AlN, (C_N–Va_N) defect complex, charge -1, spin 1/2, about Cs symmetry, nucleus: C with 4 Al at 1.90 to 1.92 Å, part of the defect, 3.54 Å from the atom with the most spin
functional: PBEsol on HSE06 geometries
isotropic ¹³C hyperfine coupling constant: -2.84 MHz
anisotropic ¹³C HFC A_aniso (A∥ = A_iso + 2A_aniso): 0.10 MHz
N↑ − N↓ in the atom's Voronoi cell: -0.003 electrons

a-In-Ga-O (cation ratio In:Ga = 2:1), In atom (bonded to 6 O; 3.49 Å from the defect) at an O vacancy holding two H (charge 0; as two H on metals; the missing O was bonded to 4 In; nearest metals In at 2.1 Å, In at 2.2 Å, In at 2.6 Å, In at 2.6 Å and In at 3.5 Å)
functional: r2SCAN
remark: such values missed their lab check, which had only other elements; a learned potential made the glass
¹¹⁵In quadrupolar coupling constant C_Q: -86 MHz
asymmetry parameter of the nuclear quadrupole interaction: 0.34

alpha-Al₂O₃ in R3̄c, No. 167, Ta_Al center, ground-state configuration in each charge state
functional: HSE06
remark: the supercell may bias an open shell's anisotropy; not checked against measurements
lowest principal value of the elastic dipole tensor for q = +1, E_F = E_VBM (positive = expansive): 11.5 eV
elastic dipole P_mid (intermediate eigenvalue, positive for outward expansion of the crystal), charge +1, E_F = VBM: 14.7 eV
highest elastic dipole principal value for the defect with charge +1, Fermi level at the top of the valence band (expansion positive): 19.6 eV

Mg substituting for Ti at the (011) twin boundary in C54 TiSi2, 0.88 solute atoms per nm², with a the shortest axis and c the longest
functional: PBEsol + Landauer transport
remark: the same calculation in r2SCAN missed its lab check on pure metals' clean boundaries; may not be converged
ΔRA relative to the clean boundary: 0.347 fΩ m²
area-specific resistance: 1.13 fΩ m²
average electron reflection coefficient: 40.9 %
Landauer conductance per unit area: 0.3615 ×10¹⁵ S/m²

gaseous SeO2F, name: fluorodioxoselenium
functional: ωB97M-V//ωB97X-D3(BJ)
E(anion, optimized) − E(anion, neutral geometry): -0.40 eV

low-cristobalite SiO₂(101) carrying 4.9 single silanol (≡Si–OH) sites per nm², etch step (*O)2SnF2 + HF(g) → (*O)SnF3···*OH (HF adding across the Sn-O back bond; once the site has reacted with 1 HF; Sn in place of the reacting Si atom; the site also has a dative bond to *OH), simulation cell of 1.63 nm²
functional: r2SCAN+rVV10
remark: this method missed its lab check on barriers
forward barrier from the adsorbed state: 0.22 eV
transition-state energy minus the sum of the isolated reactant energies: -0.44 eV
E_a,rev: 0.37 eV

rutile TiO2 with 2 Al for Ti and 1 O vacancy in 8 formula units, lowest arrangement found, (101) film at -1% biaxial strain, space group P1
functional: r2SCAN+rVV10
remark: not checked against measurements
Ti effective coordination number: 5.4
maximum displacement d_max of Ti from its ideal site: 0.43 Å
maximum displacement d_max of O from its ideal site: 0.28 Å

gas-phase dissociative ionization e⁻ + SnH3(iPr) → SnH3 + iPr⁺ + 2 e⁻
functional: CCSD(T)//ωB97X-D3(BJ)
remark: not checked against measurements
thermochemical reaction threshold ΔE(0 K): 10.06 eV

isolated slab with 2 metal-atom layers built from bulk P21/c HfO₂ in the (001) orientation, after adsorption of 2 H₂O per 26 Å² on each of the two surfaces
functional: r2SCAN on r2SCAN+rVV10 geometries
remark: not checked against measurements
total energy referenced to the bulk monoclinic (P21/c) crystal and isolated H₂O molecules at T = 0 K: -68.1 meV per cation

CH3COCHCOCH3 adsorbate layer on the ruthenium (101̄1) surface, 0.93 nm² cell, acac: acetylacetonate
functional: r2SCAN+rVV10//rev-vdW-DF2
remark: not checked against measurements; at best metastable in rev-vdW-DF2; a forced packing, past saturation
average formation energy per adsorbate at a coverage of 5.4 nm⁻², relative to gas-phase CH₄, H₂O and H₂: 5.68 eV

β2(2×4) reconstruction of otherwise bare GaAs(001), reaction PH2* → PH* + H* (decomposition of an adsorbed fragment; the group's H moves to a surface As atom that is three or more bonds from its site, and its P atom bonds to a surface Ga atom that is two bonds from its site) at a threefold atom at the trench's edge and the dimer atom that it bears (Ga-PH2 and As-H), A = 2.55 nm² per surface cell
functional: r2SCAN+rVV10
ZPE contribution to the activation energy: -0.08 eV
zero-point vibrational contribution to the energy of reaction: 0.00 eV

gaseous VHCl3
functional: PBE0-D3(BJ)
central-atom-to-ligand V-H distance: 1.588 Å
shortest V-Cl distance, centre to ligand: 2.110 Å
longest center-to-ligand V-Cl distance: 2.130 Å
intrinsic atomic orbital (IAO) charge of the central V atom: 1.11 e
net Bader charge on the V center: 1.77 e

reaction 8 AlH3(N(CH3)3)(g) + TaBr5(g) → Al3Ta(s) + 5 AlH2Br(g) + 8 N(CH3)3(g) + 7 H2(g)
functional: optB88-vdW//rev-vdW-DF2
remark: this method missed its lab check, putting depositions too far uphill
ΔE_elec of reaction: 2.94 eV
reaction free energy at 200 °C with each gas at 1 bar: -4.77 eV
reaction free energy at 300 °C with each gas at 1 bar: -6.22 eV
reaction free energy at 400 °C with each gas at 1 bar: -7.68 eV

elementary step Mo(NH₂)F₄* → Mo(NH₂)F₃* + F* on β-Mo₂N(001) (Mo/N termination)
functional: rev-vdW-DF2
breaking Mo-F bond distance at the TS: 3.09 Å
ν_imag of the transition state (magnitude, slab frozen): 115 cm⁻¹
q_Bader(ads) at the TS: -1.51 e
ZPE(TS) − ZPE(reactant state): -0.03 eV

amorphous 1:3:2 indium-gallium-zinc oxide, Zn atom (bonded to 6 O; to 4 O without the defect; 3.93 Å from the defect) at an O vacancy holding one H (charge -1; as H on metal; the missing O was bonded to 1 In and 2 Ga; nearest metals Ga at 1.5 Å, Ga at 1.7 Å, In at 2.7 Å, Zn at 3.1 Å and In at 3.5 Å)
functional: HSE06 on r2SCAN geometries
remark: such values missed their lab check; a learned potential made the glass; metals trap two of the electrons, and in HSE06 such forms are almost never as stable as charge +1
⁶⁷Zn quadrupolar coupling constant C_Q: -20.6 MHz

diamond (C), Hᵢ center, N↑ − N↓ equivalent to 1 μB at q = 0 and 0 μB at q = -1
functional: r2SCAN
remark: such energies were too low in their lab check
vertical photoluminescence energy for electron capture at charge 0: 0.89 eV
vertical absorption energy for exciting an electron from the defect at charge -1 to the conduction band: 1.10 eV
vertical PL energy, valence band hole captured by the defect at q = -1: 3.26 eV
E_opt (vertical), hole photoionization to the valence band from charge 0: 3.47 eV

bare Mo(110), reaction MoO2Cl2 → MoO2Cl* + Cl* at a full inhibitor layer of (diethylamino)trimethylsilane (bound by SiMe3(NEt2) → C4H10N* + SiC3H9*; 1.3 per nm²), 1.54 nm² cell
functional: rev-vdW-DF2//r2SCAN+rVV10
remark: not checked against measurements; the inhibitors move aside, over an unknown barrier
reaction energy with the products still adsorbed, referenced to the separated reactants: -3.91 eV

potassium–antimony neutral-atom pair in isolation, lowest potential curve found, separated-atom asymptote set to zero
functional: scalar-relativistic r2SCAN
remark: not checked against measurements
interaction energy ΔE_int at 0.6 Å: 1006.6 eV
interaction energy ΔE_int at 0.7 Å: 596.2 eV
interaction energy ΔE_int at 0.8 Å: 373.1 eV
interaction energy ΔE_int at 0.9 Å: 246.2 eV
interaction energy ΔE_int at 1 Å: 167.7 eV
interaction energy ΔE_int at 1.1 Å: 115.6 eV

bare bixbyite In2O3(111), reaction InCl3(DME)* + 3 H* (on O) → In vacancy holding 3 H + InCl3(DME)(g) (DME = 1,2-dimethoxyethane) at a top In atom (originally bonded to 5 O), 1.78 nm² cell
functional: r2SCAN+rVV10
remark: not checked against measurements; a state may be metastable; the last uptake includes an O atom's return to its site
etch product desorption energy: 3.10 eV

a-In-Zn-O (cation ratio In:Zn = 1:3), O atom (bonded to 2 In and 2 Zn; 3.97 Å from the defect) at interstitial H (charge +1; as a hydroxyl; nearest metals Zn at 2.4 Å, Zn at 2.5 Å, Zn at 2.5 Å, Zn at 2.5 Å and In at 2.6 Å)
functional: r2SCAN
remark: not checked against measurements; a learned potential made the glass; without the cell's charged background, about 0.2 eV higher per unit of positive charge; with the core hole its sign may differ
initial-state O 1s core-level binding energy shift relative to the O average in the defect-free film: 0.07 eV
ΔE_B(O 1s, initial state) with respect to the same site in the defect-free cell: 0.07 eV

hydrogenated amorphous carbon (a-C:H) with 36% H (modelled as C96H54), one NH3 molecule, at one cell's lowest site, centred 2.67 Å from the nearest atom of the undisturbed glass, closest contact H to H 2.36 Å
functional: r2SCAN on r2SCAN+rVV10 geometries
remark: not checked against measurements; the glass is a bond-switching model; for the intact gas, which may also react with the glass
solution energy (relative to the free gas, negative if bound): -0.22 eV

rutile TiO₂, Mnᵢ center
functional: r2SCAN with HSE06 band edges
remark: a lower state may be missing; a charge may not be stable; a further charge may be stable
highest stable charge state: 7 e

m-ZrO₂, Mg_Zr center, charge -1, spin 1/2, about C1 symmetry, nucleus: Zr with 7 O at 2.03 to 2.25 Å, 2.2 Å from the atom with the most spin
functional: PBEsol on HSE06 geometries
remark: this charge is never the stable one; the isotropic part is numerically unsure by about 3 MHz; the isotropic part lacks core polarization
⁹¹Zr Fermi contact term A_iso: 8.54 MHz

CH₂N_ad → CH₂_ad + N_ad on TiN(100) (mixed N and Ti termination)
functional: harmonic transition-state theory on optB88-vdW//rev-vdW-DF2
remark: the same calculation in rev-vdW-DF2 missed its lab check on barriers; a much lower path may exist
log10 k_f(200 °C) in s⁻¹: -16.6
log10 k_f(300 °C) in s⁻¹: -11.6
log10 k_f(400 °C) in s⁻¹: -8.1
log10 of the backward rate constant in site⁻¹ s⁻¹ at 300 °C and unit coverages: 7.6